Relaxed structures from a DFT study of the etch step *Zn + *OH + HCl(g) + H2O(g) → *Zn-Cl + H2O(g) + H2O(g) (HCl turning OH into H2O, with H2O as the proton's relay) on hydroxylated wurtzite ZnO(0001), with 5.6 bridging OH per nm²

They can include metastable forms, forms that only their symmetry keeps from distorting, and reference structures, such as a clean host or a free molecule. Many lattices were held, and may come from another functional. Learned potentials proposed many of the starting structures, and made any amorphous part.

A slab (1 Cl, 15 H, 55 O and 48 Zn atoms), relaxed in r2SCAN+rVV10 with the first 54 atoms held:
119
Lattice="11.174 0 0 -5.587 9.677 0 0 0 27.5" pbc="T T F"
H 0.863 1.576 6
H 6.45 1.576 6
H 0.863 4.802 6
H 6.45 4.801 6
H 0.863 8.027 6
H 6.45 8.027 6
O 0.86 1.577 6.964
O 6.447 1.577 6.964
O 3.672 3.197 6.997
O 9.259 3.197 6.997
O 0.86 4.803 6.964
O 6.447 4.803 6.964
O -1.915 6.423 6.997
O 3.672 6.423 6.997
O 0.86 8.028 6.964
O 6.447 8.029 6.964
O -1.915 9.648 6.997
O 3.672 9.649 6.997
Zn 4.475 1.585 7.592
Zn 10.062 1.585 7.592
Zn 1.898 3.19 7.625
Zn 7.486 3.19 7.625
Zn -1.112 4.81 7.592
Zn 4.475 4.81 7.592
Zn -3.689 6.416 7.625
Zn 1.899 6.416 7.625
Zn -1.112 8.036 7.592
Zn 4.475 8.036 7.592
Zn -3.689 9.642 7.625
Zn 1.898 9.642 7.625
O 4.606 1.587 9.586
O 10.193 1.587 9.586
O 1.751 3.179 9.559
O 7.339 3.179 9.559
O -0.981 4.812 9.586
O 4.606 4.812 9.586
O 1.752 6.405 9.559
O 7.339 6.405 9.559
O -0.981 8.038 9.586
O 4.606 8.038 9.586
O -3.836 9.63 9.559
O 1.751 9.63 9.559
Zn 3.638 3.2 10.166
Zn 9.225 3.2 10.166
Zn -1.949 6.425 10.166
Zn 3.638 6.425 10.166
Zn -1.949 9.651 10.166
Zn 3.638 9.651 10.166
Zn 0.864 1.565 10.272
Zn 6.451 1.565 10.272
Zn 0.864 4.791 10.272
Zn 6.451 4.79 10.272
Zn 0.864 8.016 10.272
Zn 6.451 8.016 10.272
O 3.602 3.208 12.135
O 9.219 3.15 12.126
O 3.611 9.615 12.14
O -1.993 9.652 12.13
O 0.92 1.595 12.219
O 6.447 1.569 12.207
O 0.875 4.819 12.225
O 6.465 4.773 12.25
O -1.992 6.404 12.153
O 3.625 6.421 12.15
O 0.827 8.046 12.212
O 6.488 8.009 12.25
Zn 10.192 1.543 12.718
Zn 4.545 1.586 12.742
Zn -1.034 4.78 12.707
Zn 4.552 4.791 12.773
Zn -1.067 8.046 12.763
Zn 4.587 8.028 12.768
Zn 7.405 3.14 12.891
Zn 1.803 3.213 12.944
Zn 7.375 6.381 12.946
Zn 1.782 6.458 12.852
Zn 1.773 9.642 12.893
Zn -3.79 9.655 12.947
O 10.285 1.447 14.642
O 4.529 1.619 14.662
O -1.061 4.713 14.654
O 4.539 4.818 14.734
O -1.175 8.044 14.704
O 4.616 7.995 14.736
O 1.745 6.559 14.832
O 7.49 3.051 14.866
O 1.792 3.36 14.931
O 1.775 9.633 14.855
O -3.813 9.658 14.925
O 7.372 6.278 15.001
Zn 9.375 3.044 15.35
Zn -1.858 6.351 15.349
Zn 3.621 6.418 15.287
Zn 3.656 9.61 15.284
Zn 6.382 4.601 15.414
Zn 0.747 4.95 15.384
Zn 3.681 0.057 15.503
Zn 6.459 8.008 15.464
Zn 0.637 8.091 15.542
Zn 6.299 1.535 15.573
Zn 0.864 1.697 15.611
Zn 3.712 3.167 15.551
O 5.531 3.253 16.705
O -0.236 6.278 16.694
O -0.164 9.615 16.715
O -0.628 2.57 16.925
O 9.617 0.119 17.299
O 3.847 6.482 17.344
H 9.967 1.055 17.362
Cl 2.627 1.655 17.383
O 5.902 7.948 17.363
H 4.717 7.026 17.479
H 4.81 9.188 17.46
H -0.367 3.155 17.643
H 5.429 3.314 17.66
H -0.321 6.215 17.651
H -0.292 9.672 17.667
H 3.153 6.985 17.785
H -4.589 7.965 18.039

A slab (1 Cl, 11 H, 53 O and 48 Zn atoms), relaxed in r2SCAN+rVV10 with the first 54 atoms held:
113
Lattice="11.174 0 0 -5.587 9.677 0 0 0 27.5" pbc="T T F"
H 0.863 1.576 6
H 6.45 1.576 6
H 0.863 4.802 6
H 6.45 4.801 6
H 0.863 8.027 6
H 6.45 8.027 6
O 0.86 1.577 6.964
O 6.447 1.577 6.964
O 3.672 3.197 6.997
O 9.259 3.197 6.997
O 0.86 4.803 6.964
O 6.447 4.803 6.964
O -1.915 6.423 6.997
O 3.672 6.423 6.997
O 0.86 8.028 6.964
O 6.447 8.029 6.964
O -1.915 9.648 6.997
O 3.672 9.649 6.997
Zn 4.475 1.585 7.592
Zn 10.062 1.585 7.592
Zn 1.898 3.19 7.625
Zn 7.486 3.19 7.625
Zn -1.112 4.81 7.592
Zn 4.475 4.81 7.592
Zn -3.689 6.416 7.625
Zn 1.899 6.416 7.625
Zn -1.112 8.036 7.592
Zn 4.475 8.036 7.592
Zn -3.689 9.642 7.625
Zn 1.898 9.642 7.625
O 4.606 1.587 9.586
O 10.193 1.587 9.586
O 1.751 3.179 9.559
O 7.339 3.179 9.559
O -0.981 4.812 9.586
O 4.606 4.812 9.586
O 1.752 6.405 9.559
O 7.339 6.405 9.559
O -0.981 8.038 9.586
O 4.606 8.038 9.586
O -3.836 9.63 9.559
O 1.751 9.63 9.559
Zn 3.638 3.2 10.166
Zn 9.225 3.2 10.166
Zn -1.949 6.425 10.166
Zn 3.638 6.425 10.166
Zn -1.949 9.651 10.166
Zn 3.638 9.651 10.166
Zn 0.864 1.565 10.272
Zn 6.451 1.565 10.272
Zn 0.864 4.791 10.272
Zn 6.451 4.79 10.272
Zn 0.864 8.016 10.272
Zn 6.451 8.016 10.272
O 9.211 0 12.126
O 3.613 3.175 12.115
O 9.197 3.2 12.139
O -1.989 9.644 12.129
O 0.902 1.552 12.21
O 6.475 1.601 12.22
O 0.896 4.81 12.242
O 6.432 4.773 12.224
O -2.008 6.443 12.171
O 3.57 6.405 12.153
O 6.438 8.04 12.21
O 0.889 8.037 12.261
Zn 4.564 1.576 12.739
Zn 10.188 1.598 12.746
Zn -1.017 4.806 12.68
Zn 4.534 8.035 12.702
Zn -1.023 8.079 12.74
Zn 4.527 4.781 12.76
Zn 7.405 0.01 12.899
Zn 1.815 3.153 12.907
Zn 7.279 6.41 12.868
Zn 7.386 3.196 12.966
Zn 1.777 6.419 12.985
Zn -3.792 9.627 12.972
O -1.017 4.905 14.644
O 4.457 8.02 14.625
O 4.595 1.519 14.655
O -0.921 1.648 14.676
O 4.449 4.738 14.69
O -1.031 8.03 14.724
O 7.478 0.07 14.884
O 1.833 3.144 14.859
O 7.468 3.234 14.948
O 7.25 6.379 14.878
Zn -2.05 6.461 14.943
O -3.769 9.513 14.92
O 1.717 6.439 15.092
Zn 9.372 0.038 15.327
Zn -1.808 3.235 15.37
Zn 0.78 4.681 15.417
Zn 3.699 6.395 15.362
Zn 0.8 8.19 15.44
Zn 3.704 0.008 15.538
Zn 3.712 3.066 15.485
Zn 6.341 1.619 15.583
Zn 6.231 4.772 15.604
Zn 6.217 8.024 15.58
Zn 0.839 1.522 15.704
O 5.467 3.171 16.724
O -0.259 3.426 16.716
O 5.283 6.426 16.72
O -0.068 9.529 16.725
O 5.281 9.632 16.713
Cl 2.688 1.532 17.404
H 5.272 3.091 17.663
H -0.276 3.467 17.677
H 5.171 6.446 17.675
H -0.173 9.507 17.681
H 5.215 9.636 17.673

A slab (1 Cl, 11 H, 53 O and 48 Zn atoms), relaxed in r2SCAN+rVV10 with the first 54 atoms held:
113
Lattice="11.174 0 0 -5.587 9.677 0 0 0 27.5" pbc="T T F"
H 0.863 1.576 6
H 6.45 1.576 6
H 0.863 4.802 6
H 6.45 4.801 6
H 0.863 8.027 6
H 6.45 8.027 6
O 0.86 1.577 6.964
O 6.447 1.577 6.964
O 3.672 3.197 6.997
O 9.259 3.197 6.997
O 0.86 4.803 6.964
O 6.447 4.803 6.964
O -1.915 6.423 6.997
O 3.672 6.423 6.997
O 0.86 8.028 6.964
O 6.447 8.029 6.964
O -1.915 9.648 6.997
O 3.672 9.649 6.997
Zn 4.475 1.585 7.592
Zn 10.062 1.585 7.592
Zn 1.898 3.19 7.625
Zn 7.486 3.19 7.625
Zn -1.112 4.81 7.592
Zn 4.475 4.81 7.592
Zn -3.689 6.416 7.625
Zn 1.899 6.416 7.625
Zn -1.112 8.036 7.592
Zn 4.475 8.036 7.592
Zn -3.689 9.642 7.625
Zn 1.898 9.642 7.625
O 4.606 1.587 9.586
O 10.193 1.587 9.586
O 1.751 3.179 9.559
O 7.339 3.179 9.559
O -0.981 4.812 9.586
O 4.606 4.812 9.586
O 1.752 6.405 9.559
O 7.339 6.405 9.559
O -0.981 8.038 9.586
O 4.606 8.038 9.586
O -3.836 9.63 9.559
O 1.751 9.63 9.559
Zn 3.638 3.2 10.166
Zn 9.225 3.2 10.166
Zn -1.949 6.425 10.166
Zn 3.638 6.425 10.166
Zn -1.949 9.651 10.166
Zn 3.638 9.651 10.166
Zn 0.864 1.565 10.272
Zn 6.451 1.565 10.272
Zn 0.864 4.791 10.272
Zn 6.451 4.79 10.272
Zn 0.864 8.016 10.272
Zn 6.451 8.016 10.272
O 3.586 3.183 12.133
O 9.183 3.2 12.126
O -2.001 6.429 12.133
O 3.596 6.414 12.126
O -2.01 9.645 12.129
O 3.563 9.647 12.138
O 0.879 1.577 12.231
O 6.476 1.578 12.243
O 0.893 4.787 12.227
O 6.48 4.814 12.227
O 0.888 8.026 12.244
O 6.464 8.025 12.231
Zn 4.556 1.573 12.699
Zn 10.14 1.579 12.691
Zn -1.023 4.817 12.684
Zn 4.564 4.797 12.681
Zn -1.034 8.042 12.7
Zn 4.549 8.039 12.69
Zn 7.38 3.206 12.938
Zn 1.792 6.397 12.934
Zn 1.785 3.177 12.973
Zn 7.369 6.423 12.971
Zn -3.817 9.639 12.954
Zn 1.769 9.641 12.989
O 4.543 1.539 14.632
O 10.092 1.571 14.618
O -1.029 4.827 14.611
O 4.558 4.78 14.609
O 4.505 8.038 14.618
O -1.043 8.07 14.633
O 7.415 3.235 14.938
O 1.829 6.371 14.935
O 1.817 3.168 14.979
O 7.403 6.441 14.977
O -3.829 9.643 14.953
O 1.738 9.641 15.047
Zn -1.852 3.215 15.313
Zn 3.734 3.173 15.334
Zn -1.855 6.436 15.332
Zn 3.737 6.394 15.31
Zn 3.686 9.643 15.35
Zn -1.931 9.643 15.356
Zn 6.296 1.66 15.521
Zn 0.712 7.945 15.515
Zn 0.659 1.57 15.589
Zn 0.701 4.779 15.586
Zn 6.285 4.833 15.587
Zn 6.244 8.043 15.591
O -0.295 3.19 16.698
O 5.336 3.186 16.679
O -0.25 6.422 16.676
O 5.292 6.418 16.698
O 5.26 9.642 16.718
Cl -0.642 9.647 17.355
H 5.219 2.979 17.612
H -0.366 6.626 17.61
H -0.421 3.21 17.652
H 5.166 6.393 17.651
H 5.154 9.641 17.674

A slab (1 Cl, 11 H, 53 O and 48 Zn atoms), relaxed in r2SCAN+rVV10 with the first 54 atoms held:
113
Lattice="11.174 0 0 -5.587 9.677 0 0 0 27.5" pbc="T T F"
H 0.863 1.576 6
H 6.45 1.576 6
H 0.863 4.802 6
H 6.45 4.801 6
H 0.863 8.027 6
H 6.45 8.027 6
O 0.86 1.577 6.964
O 6.447 1.577 6.964
O 3.672 3.197 6.997
O 9.259 3.197 6.997
O 0.86 4.803 6.964
O 6.447 4.803 6.964
O -1.915 6.423 6.997
O 3.672 6.423 6.997
O 0.86 8.028 6.964
O 6.447 8.029 6.964
O -1.915 9.648 6.997
O 3.672 9.649 6.997
Zn 4.475 1.585 7.592
Zn 10.062 1.585 7.592
Zn 1.898 3.19 7.625
Zn 7.486 3.19 7.625
Zn -1.112 4.81 7.592
Zn 4.475 4.81 7.592
Zn -3.689 6.416 7.625
Zn 1.899 6.416 7.625
Zn -1.112 8.036 7.592
Zn 4.475 8.036 7.592
Zn -3.689 9.642 7.625
Zn 1.898 9.642 7.625
O 4.606 1.587 9.586
O 10.193 1.587 9.586
O 1.751 3.179 9.559
O 7.339 3.179 9.559
O -0.981 4.812 9.586
O 4.606 4.812 9.586
O 1.752 6.405 9.559
O 7.339 6.405 9.559
O -0.981 8.038 9.586
O 4.606 8.038 9.586
O -3.836 9.63 9.559
O 1.751 9.63 9.559
Zn 3.638 3.2 10.166
Zn 9.225 3.2 10.166
Zn -1.949 6.425 10.166
Zn 3.638 6.425 10.166
Zn -1.949 9.651 10.166
Zn 3.638 9.651 10.166
Zn 0.864 1.565 10.272
Zn 6.451 1.565 10.272
Zn 0.864 4.791 10.272
Zn 6.451 4.79 10.272
Zn 0.864 8.016 10.272
Zn 6.451 8.016 10.272
O 3.605 3.203 12.122
O 9.201 3.17 12.142
O -1.978 6.423 12.132
O 3.587 6.415 12.141
O -2.011 9.648 12.129
O 0.914 1.581 12.233
O 6.439 1.599 12.215
O 0.896 4.826 12.219
O 6.47 4.766 12.23
O 0.844 8.001 12.227
O 6.48 8.001 12.234
O 3.597 9.664 12.167
Zn 4.527 1.58 12.739
Zn 10.204 1.6 12.736
Zn -1.012 4.804 12.685
Zn 4.558 4.797 12.736
Zn 4.569 8.012 12.664
Zn -1.061 8.054 12.765
Zn 1.807 3.22 12.932
Zn 7.39 6.367 12.909
Zn 1.703 9.64 12.853
Zn 7.392 3.167 12.964
Zn 1.782 6.423 12.986
Zn -3.799 9.63 12.975
O -1.024 4.789 14.607
O 4.558 8.076 14.631
O 10.268 1.531 14.726
O 4.5 1.587 14.659
O 4.556 4.834 14.668
O -1.138 8.1 14.697
O 1.725 9.646 14.841
Zn 9.185 0.001 14.922
O 1.843 3.323 14.897
O 7.427 6.287 14.914
O 7.462 3.117 14.956
O 1.822 6.488 14.988
O -3.884 9.568 14.957
Zn -1.838 6.403 15.318
Zn -1.81 3.173 15.368
Zn 3.727 3.202 15.435
Zn 3.737 6.449 15.364
Zn 6.371 7.897 15.399
Zn 3.652 0.047 15.537
Zn 6.261 1.572 15.59
Zn 0.901 1.708 15.627
Zn 6.321 4.734 15.567
Zn 0.706 4.85 15.587
Zn 0.647 8.055 15.609
O -0.268 3.214 16.711
O 5.401 3.254 16.713
O -0.291 6.4 16.711
O 5.351 6.603 16.696
O -0.114 9.652 16.743
Cl 2.523 1.395 17.428
H 5.285 6.732 17.647
H 5.306 0.03 17.689
H -0.295 3.169 17.671
H 5.24 3.23 17.661
H -0.416 6.378 17.665

A slab (1 Cl, 15 H, 55 O and 48 Zn atoms), relaxed in r2SCAN+rVV10 with the first 54 atoms held:
119
Lattice="11.174 0 0 -5.587 9.677 0 0 0 25" pbc="T T F"
H 0.863 1.576 6
H 6.45 1.576 6
H 0.863 4.802 6
H 6.45 4.801 6
H 0.863 8.027 6
H 6.45 8.027 6
O 0.86 1.577 6.964
O 6.447 1.577 6.964
O 3.672 3.197 6.997
O 9.259 3.197 6.997
O 0.86 4.803 6.964
O 6.447 4.803 6.964
O -1.915 6.423 6.997
O 3.672 6.423 6.997
O 0.86 8.028 6.964
O 6.447 8.029 6.964
O -1.915 9.648 6.997
O 3.672 9.649 6.997
Zn 4.475 1.585 7.592
Zn 10.062 1.585 7.592
Zn 1.898 3.19 7.626
Zn 7.486 3.19 7.626
Zn -1.112 4.81 7.592
Zn 4.475 4.81 7.592
Zn -3.689 6.416 7.626
Zn 1.899 6.416 7.626
Zn -1.112 8.036 7.592
Zn 4.475 8.036 7.592
Zn -3.689 9.642 7.626
Zn 1.898 9.642 7.626
O 4.606 1.587 9.586
O 10.193 1.587 9.586
O 1.751 3.179 9.559
O 7.339 3.179 9.559
O -0.981 4.812 9.586
O 4.606 4.812 9.586
O 1.752 6.405 9.559
O 7.339 6.405 9.559
O -0.981 8.038 9.586
O 4.606 8.038 9.586
O -3.836 9.63 9.559
O 1.751 9.63 9.559
Zn 3.638 3.2 10.166
Zn 9.225 3.2 10.166
Zn -1.949 6.425 10.166
Zn 3.638 6.425 10.166
Zn -1.949 9.651 10.166
Zn 3.638 9.651 10.166
Zn 0.864 1.565 10.272
Zn 6.451 1.565 10.272
Zn 0.864 4.791 10.272
Zn 6.451 4.79 10.272
Zn 0.864 8.016 10.272
Zn 6.451 8.016 10.272
O 3.597 0 12.136
O 3.597 3.223 12.14
O 9.223 3.236 12.114
O 3.623 6.41 12.148
O 3.562 9.658 12.133
O 0.885 1.513 12.221
O 6.433 1.524 12.206
O 6.43 4.803 12.227
O -1.982 6.42 12.151
O 0.899 8.031 12.237
O 6.478 7.988 12.242
O 0.881 4.811 12.252
Zn 10.137 1.587 12.669
Zn -1.02 8.059 12.681
Zn 4.55 8.054 12.693
Zn 4.55 1.614 12.77
Zn 7.366 3.152 12.789
Zn -1.022 4.829 12.786
Zn 4.546 4.803 12.832
Zn 1.775 3.147 12.872
Zn 1.82 6.432 12.93
Zn 7.384 6.369 12.949
Zn -3.779 9.587 12.945
Zn 1.771 9.653 13.007
O 10.135 1.661 14.584
O -1.049 8.131 14.602
O 4.544 8.142 14.618
O 4.5 1.719 14.695
O 7.41 3.078 14.697
O 4.533 4.825 14.802
O -0.994 4.865 14.769
O 1.684 3.065 14.858
O 7.421 6.291 14.983
O 1.85 6.445 14.955
O -3.779 9.505 14.984
O 1.768 9.652 15.027
Zn 9.217 3.231 15.283
Zn 0.88 4.77 15.338
Zn 3.733 0.057 15.405
Zn 9.285 0.061 15.366
Zn 0.714 1.418 15.41
Zn -1.828 6.525 15.394
Zn 3.774 6.519 15.448
Zn 3.583 3.232 15.488
Zn 6.41 4.603 15.481
Zn 6.316 7.885 15.469
Zn 0.712 8.041 15.519
Zn 6.269 1.634 15.703
O 5.103 0.178 16.858
O 10.614 0.567 16.852
O 6.208 3.27 16.924
O -0.456 6.966 16.919
O 5.11 7.059 16.883
H 9.994 2.036 17.327
O -1.545 2.966 17.263
O 0.519 4.742 17.371
H 5.469 3.336 17.544
H -0.81 3.57 17.506
H 0.188 5.715 17.456
H 5.396 6.418 17.543
H -0.709 7.719 17.471
H 5.25 9.556 17.49
H 4.843 0.641 17.663
Cl 3.166 3.261 17.744
H 1.356 4.558 17.836

A slab (1 Cl, 15 H, 55 O and 48 Zn atoms), relaxed in r2SCAN+rVV10 with the first 54 atoms held:
119
Lattice="11.174 0 0 -5.587 9.677 0 0 0 25" pbc="T T F"
H 0.863 1.576 6
H 6.45 1.576 6
H 0.863 4.802 6
H 6.45 4.801 6
H 0.863 8.027 6
H 6.45 8.027 6
O 0.86 1.577 6.964
O 6.447 1.577 6.964
O 3.672 3.197 6.997
O 9.259 3.197 6.997
O 0.86 4.803 6.964
O 6.447 4.803 6.964
O -1.915 6.423 6.997
O 3.672 6.423 6.997
O 0.86 8.028 6.964
O 6.447 8.029 6.964
O -1.915 9.648 6.997
O 3.672 9.649 6.997
Zn 4.475 1.585 7.592
Zn 10.062 1.585 7.592
Zn 1.898 3.19 7.626
Zn 7.486 3.19 7.626
Zn -1.112 4.81 7.592
Zn 4.475 4.81 7.592
Zn -3.689 6.416 7.626
Zn 1.899 6.416 7.626
Zn -1.112 8.036 7.592
Zn 4.475 8.036 7.592
Zn -3.689 9.642 7.626
Zn 1.898 9.642 7.626
O 4.606 1.587 9.586
O 10.193 1.587 9.586
O 1.751 3.179 9.559
O 7.339 3.179 9.559
O -0.981 4.812 9.586
O 4.606 4.812 9.586
O 1.752 6.405 9.559
O 7.339 6.405 9.559
O -0.981 8.038 9.586
O 4.606 8.038 9.586
O -3.836 9.63 9.559
O 1.751 9.63 9.559
Zn 3.638 3.2 10.166
Zn 9.225 3.2 10.166
Zn -1.949 6.425 10.166
Zn 3.638 6.425 10.166
Zn -1.949 9.651 10.166
Zn 3.638 9.651 10.166
Zn 0.864 1.565 10.272
Zn 6.451 1.565 10.272
Zn 0.864 4.791 10.272
Zn 6.451 4.79 10.272
Zn 0.864 8.016 10.272
Zn 6.451 8.016 10.272
O 9.211 0.014 12.117
O 3.594 3.192 12.135
O 9.215 3.221 12.133
O 3.587 6.425 12.146
O -1.989 9.626 12.138
O 0.928 1.544 12.217
O 6.434 1.564 12.202
O 6.408 4.779 12.231
O -1.986 6.412 12.159
O 0.87 8.044 12.248
O 6.464 8 12.223
O 0.893 4.818 12.251
Zn 4.532 1.574 12.746
Zn 10.199 1.608 12.71
Zn 4.548 8.053 12.684
Zn 7.375 3.16 12.84
Zn -1.006 4.817 12.777
Zn 4.501 4.799 12.785
Zn -1.042 8.039 12.775
Zn 1.79 3.169 12.944
Zn 7.353 6.374 12.887
Zn 1.815 9.674 12.889
Zn 1.788 6.443 12.955
Zn -3.788 9.601 12.955
O -0.873 1.706 14.628
O 4.511 8.133 14.604
O 4.522 1.553 14.667
O -0.99 4.848 14.747
O 4.416 4.821 14.745
O -1.061 8.005 14.735
O 7.4 3.125 14.8
O 7.482 0.079 14.859
O 1.773 3.176 14.917
O 7.289 6.267 14.904
O -3.796 9.455 14.943
O 1.784 6.544 15.002
Zn 9.373 0.11 15.337
Zn 9.269 3.208 15.288
Zn -1.986 6.418 15.323
Zn 6.274 4.636 15.374
Zn 3.725 6.529 15.415
Zn 6.279 7.903 15.444
Zn 0.787 8.21 15.418
Zn 3.674 3.108 15.529
Zn 0.866 4.82 15.458
Zn -1.879 9.665 15.543
Zn 0.865 1.448 15.611
Zn 6.299 1.584 15.557
O 5.481 3.249 16.693
O -0.069 9.576 16.697
O 10.535 0.562 16.909
O 5.084 7.02 16.857
O -1.548 3.003 17.296
Cl 2.643 1.562 17.368
H 9.969 2.063 17.366
O 0.324 4.859 17.362
O -1.67 6.382 17.359
H -0.771 3.609 17.467
H -0.812 5.802 17.479
H 5.374 6.398 17.531
H 5.148 9.553 17.556
H 5.412 3.205 17.651
H -0.165 9.52 17.653
H -2.356 5.946 17.876
H 1.017 4.854 18.028

A slab (1 Cl, 11 H, 53 O and 48 Zn atoms), relaxed in r2SCAN+rVV10 with the first 54 atoms held:
113
Lattice="11.174 0 0 -5.587 9.677 0 0 0 25" pbc="T T F"
H 0.863 1.576 6
H 6.45 1.576 6
H 0.863 4.802 6
H 6.45 4.801 6
H 0.863 8.027 6
H 6.45 8.027 6
O 0.86 1.577 6.964
O 6.447 1.577 6.964
O 3.672 3.197 6.997
O 9.259 3.197 6.997
O 0.86 4.803 6.964
O 6.447 4.803 6.964
O -1.915 6.423 6.997
O 3.672 6.423 6.997
O 0.86 8.028 6.964
O 6.447 8.029 6.964
O -1.915 9.648 6.997
O 3.672 9.649 6.997
Zn 4.475 1.585 7.592
Zn 10.062 1.585 7.592
Zn 1.898 3.19 7.626
Zn 7.486 3.19 7.626
Zn -1.112 4.81 7.592
Zn 4.475 4.81 7.592
Zn -3.689 6.416 7.626
Zn 1.899 6.416 7.626
Zn -1.112 8.036 7.592
Zn 4.475 8.036 7.592
Zn -3.689 9.642 7.626
Zn 1.898 9.642 7.626
O 4.606 1.587 9.586
O 10.193 1.587 9.586
O 1.751 3.179 9.559
O 7.339 3.179 9.559
O -0.981 4.812 9.586
O 4.606 4.812 9.586
O 1.752 6.405 9.559
O 7.339 6.405 9.559
O -0.981 8.038 9.586
O 4.606 8.038 9.586
O -3.836 9.63 9.559
O 1.751 9.63 9.559
Zn 3.638 3.2 10.166
Zn 9.225 3.2 10.166
Zn -1.949 6.425 10.166
Zn 3.638 6.425 10.166
Zn -1.949 9.651 10.166
Zn 3.638 9.651 10.166
Zn 0.864 1.565 10.272
Zn 6.451 1.565 10.272
Zn 0.864 4.791 10.272
Zn 6.451 4.79 10.272
Zn 0.864 8.016 10.272
Zn 6.451 8.016 10.272
O 3.586 3.185 12.133
O 9.186 3.202 12.127
O -2.003 6.431 12.133
O 3.597 6.414 12.127
O -2.014 9.648 12.124
O 3.56 9.648 12.141
O 0.875 1.578 12.23
O 6.477 1.578 12.245
O 0.892 4.786 12.227
O 6.478 4.816 12.226
O 0.889 8.025 12.246
O 6.459 8.025 12.23
Zn 4.554 1.572 12.696
Zn 10.139 1.579 12.695
Zn -1.023 4.821 12.685
Zn 4.564 4.797 12.687
Zn -1.037 8.047 12.693
Zn 4.546 8.041 12.694
Zn 7.382 3.21 12.932
Zn 1.794 6.393 12.934
Zn 1.784 3.176 12.972
Zn 7.368 6.426 12.971
Zn -3.819 9.64 12.951
Zn 1.767 9.64 12.99
O 4.543 1.532 14.627
O 10.084 1.574 14.624
O -1.027 4.839 14.613
O 4.558 4.778 14.615
O 4.497 8.042 14.623
O -1.045 8.084 14.624
O 7.418 3.247 14.933
O 1.831 6.367 14.934
O -3.841 9.645 14.942
O 1.817 3.165 14.977
O 7.402 6.447 14.976
O 1.726 9.645 15.065
Zn -1.85 3.224 15.31
Zn 3.735 3.165 15.33
Zn 3.737 6.393 15.313
Zn -1.853 6.451 15.327
Zn -1.948 9.645 15.371
Zn 3.683 9.646 15.361
Zn 6.296 1.675 15.499
Zn 0.708 7.943 15.501
Zn 0.656 1.572 15.592
Zn 0.703 4.781 15.589
Zn 6.287 4.837 15.591
Zn 6.244 8.047 15.591
O -0.291 3.205 16.698
O 5.345 3.169 16.675
O 5.295 6.419 16.7
O -0.246 6.452 16.674
O 5.264 9.649 16.721
Cl -0.815 9.647 17.412
H 5.218 2.939 17.602
H -0.376 6.687 17.599
H -0.416 3.233 17.652
H 5.171 6.398 17.653
H 5.178 9.652 17.679

A slab (1 Cl, 11 H, 53 O and 48 Zn atoms), relaxed in r2SCAN+rVV10 with the first 54 atoms held:
113
Lattice="11.174 0 0 -5.587 9.677 0 0 0 25" pbc="T T F"
H 0.863 1.576 6
H 6.45 1.576 6
H 0.863 4.802 6
H 6.45 4.801 6
H 0.863 8.027 6
H 6.45 8.027 6
O 0.86 1.577 6.964
O 6.447 1.577 6.964
O 3.672 3.197 6.997
O 9.259 3.197 6.997
O 0.86 4.803 6.964
O 6.447 4.803 6.964
O -1.915 6.423 6.997
O 3.672 6.423 6.997
O 0.86 8.028 6.964
O 6.447 8.029 6.964
O -1.915 9.648 6.997
O 3.672 9.649 6.997
Zn 4.475 1.585 7.592
Zn 10.062 1.585 7.592
Zn 1.898 3.19 7.626
Zn 7.486 3.19 7.626
Zn -1.112 4.81 7.592
Zn 4.475 4.81 7.592
Zn -3.689 6.416 7.626
Zn 1.899 6.416 7.626
Zn -1.112 8.036 7.592
Zn 4.475 8.036 7.592
Zn -3.689 9.642 7.626
Zn 1.898 9.642 7.626
O 4.606 1.587 9.586
O 10.193 1.587 9.586
O 1.751 3.179 9.559
O 7.339 3.179 9.559
O -0.981 4.812 9.586
O 4.606 4.812 9.586
O 1.752 6.405 9.559
O 7.339 6.405 9.559
O -0.981 8.038 9.586
O 4.606 8.038 9.586
O -3.836 9.63 9.559
O 1.751 9.63 9.559
Zn 3.638 3.2 10.166
Zn 9.225 3.2 10.166
Zn -1.949 6.425 10.166
Zn 3.638 6.425 10.166
Zn -1.949 9.651 10.166
Zn 3.638 9.651 10.166
Zn 0.864 1.565 10.272
Zn 6.451 1.565 10.272
Zn 0.864 4.791 10.272
Zn 6.451 4.79 10.272
Zn 0.864 8.016 10.272
Zn 6.451 8.016 10.272
O 3.586 3.186 12.133
O 9.184 3.2 12.127
O -2.002 6.429 12.133
O 3.597 6.414 12.126
O -2.012 9.646 12.128
O 3.564 9.647 12.138
O 0.878 1.577 12.231
O 6.477 1.579 12.243
O 0.893 4.787 12.227
O 6.479 4.814 12.227
O 0.889 8.026 12.244
O 6.463 8.026 12.231
Zn 4.556 1.574 12.694
Zn 10.14 1.579 12.693
Zn -1.023 4.818 12.684
Zn 4.564 4.797 12.684
Zn -1.034 8.043 12.694
Zn 4.549 8.039 12.692
Zn 7.381 3.208 12.939
Zn 1.794 6.396 12.936
Zn 1.784 3.177 12.972
Zn 7.369 6.424 12.971
Zn -3.819 9.64 12.956
Zn 1.77 9.641 12.986
O 4.543 1.541 14.626
O 10.091 1.571 14.621
O -1.029 4.828 14.611
O 4.557 4.782 14.611
O 4.505 8.039 14.62
O -1.042 8.071 14.627
O 7.414 3.236 14.94
O 1.83 6.371 14.937
O 1.815 3.168 14.979
O 7.402 6.442 14.978
O -3.831 9.644 14.954
O 1.737 9.642 15.046
Zn -1.852 3.215 15.314
Zn 3.733 3.172 15.331
Zn -1.855 6.438 15.329
Zn 3.737 6.395 15.312
Zn -1.931 9.644 15.348
Zn 3.685 9.643 15.354
Zn 6.294 1.661 15.52
Zn 0.713 7.945 15.511
Zn 0.657 1.571 15.594
Zn 0.699 4.779 15.588
Zn 6.284 4.834 15.591
Zn 6.244 8.044 15.594
O -0.296 3.192 16.702
O 5.335 3.187 16.677
O -0.253 6.428 16.675
O 5.293 6.419 16.702
O 5.26 9.643 16.72
Cl -0.653 9.655 17.353
H 5.217 2.976 17.609
H -0.37 6.636 17.608
H -0.422 3.214 17.655
H 5.166 6.394 17.655
H 5.154 9.641 17.676
